Computed values

When nitrogen interstitial migration in zinc blende BAs (-1 charge state) is calculated with r2SCAN meta-GGA (remark: this method missed its lab check), the three-dimensional diffusion barrier is 1.44 eV. We ran r2SCAN meta-GGA on a (010)-oriented Mn₂Al₉ surface (P2₁/c, no. 14) (terminated by half a plane of Al, with Al, MnAl, Al, Al, Al, MnAl, Al, 2 Al and Al beneath) and found that its work function Φ is 4.5 eV. When the (001) surface of HfV2O6 (C2/m) (ending in O over V, from the bulk band edges) is calculated with r2SCAN+U, the E_vac − E_VBM is 5.4 eV. We ran r2SCAN with HSE06 band edges on the point defect V_Ag in cuprite-type Ag₂O (in equilibrium with the host's decomposition products) (remark: further charges may be stable) and found that its formation energy (EF = Eg/2) is 1.05 eV. When the dilute limit of Cu doping in Ir₃Se₈ (R-3, no. 148) is calculated with r2SCAN meta-GGA (remark: it replaces Ir), the E_sol at the solubility limit is -0.30 eV and the solute misfit volume is 0.9 Å³ per solute atom. When the point defect Hᵢ in GaO (P4₁2₁2, no. 92) is calculated with r2SCAN with HSE06 band edges, the (+/−) thermodynamic transition level above the valence band edge is 2.75 eV and the (+/−) thermodynamic transition level below the conduction band edge is 2.11 eV. When S on Se's site in AgInP2Se6 (P-31c) is calculated with r2SCAN+rVV10 with HSE06 band edges, the number of unpaired electrons in the +1 charge state is 1 and the number of unpaired electrons in the 0 charge state is 0.00. When the point defect Hf_Al in AlN is calculated with r2SCAN meta-GGA, the (+/0) thermodynamic transition level above the valence band edge is 4.33 eV and the (0/−) thermodynamic transition level above the valence band edge is 4.87 eV. When the point defect V_O in beta-BaHf(PO₄)₂ (Wyckoff 2d, x = 1/3, y = 2/3, z = 0.06) is calculated with r2SCAN with HSE06 band edges (remark: further charges may be stable; The perfect crystal gains by a distortion that a defect or a carrier set off in another calculation, so it is probably unstable at 0 K, and these numbers are for the undistorted form; From another starting structure this defect rearranged the whole cell, so a lower form exists, its energies are upper limits, and its levels may be wrong), the 0–0 transition energy for electron capture starting from charge state +1 is 3.50 eV, the lattice reorganization energy λ (e⁻ capture, initial q = +1) is 2.08 eV, the avg. phonon energy (e⁻ capture at q = +1) is 82 meV, the classical electron capture barrier ΔEb (initial charge +1) is 0.25 eV, the peak emission energy Eem for electron capture at charge +1 (if radiative) is 1.43 eV and the photoluminescence linewidth at 300 K for recombination of a conduction-band electron with the defect in charge state +1 is 1.01 eV. When a (31-1)-oriented Sr₂InTaO₆ surface (C2/m, no. 12) (O-terminated, with O and O beneath, from the bulk band edges) is calculated with HSE06 hybrid DFT, the EA is 1.7 eV. We ran r2SCAN meta-GGA on the (132) surface of MnFe5Al6 (Cmmm) (ending in MnFe5Al6 over MnFe5Al6) and found that its surface relaxation Δz of the outer Al atoms (relative to the slab center, outward positive) is 0.18 angstrom, its surface relaxation Δz of the outer Fe atoms (relative to the slab center, outward positive) is -0.13 angstrom and its surface relaxation Δz of the outer Mn atoms (relative to the slab center, outward positive) is 0.09 angstrom. We ran r2SCAN with HSE06 band edges on the point defect Cl_O in Sr₆ZrO₈ (Fm-3m, no. 225) (site multiplicity 24, Wyckoff letter e, coordinates 0.21 0 0) (remark: further charges may be stable) and found that its (+/0) thermodynamic transition level above the valence band edge is 4.79 eV and its (+/0) thermodynamic transition level below the conduction band edge is 0.51 eV. We ran r2SCAN meta-GGA on a (101)-oriented BeP₂ surface (P4₁2₁2, no. 92) (BeP-terminated, with P beneath) and found that its surface energy per unit area is 1.3 J m-2. When the neutral point defect V_Si in Zr₂CoSi₂ (C2/m, no. 12) (Wyckoff 4i, x = 0.49, y = 0, z = 0.62, silicon-rich growth) is calculated with r2SCAN meta-GGA, the unrelaxed defect formation energy is 3.85 eV and the net magnetic moment change Δμ is 0.8 μB. When Se vacancy in La4N2Se3 (C2/c) (site 4e at 0 0.4 0.25) is calculated with r2SCAN+rVV10 with HSE06 band edges (remark: further charges may be stable), the (2+/+) thermodynamic transition level above the valence band edge is 1.61 eV, the (2+/+) thermodynamic transition level below the conduction band edge is 0.77 eV, the (+/0) thermodynamic transition level above the valence band edge is 2.34 eV and the (+/0) thermodynamic transition level below the conduction band edge is 0.05 eV. When the point defect V_Se in Ba₂TeSe₂ (I4/mmm, no. 139) is calculated with HSE06 hybrid DFT, the (2+/0) thermodynamic transition level above the valence band edge is 0.25 eV and the (2+/0) thermodynamic transition level below the conduction band edge is 1.72 eV.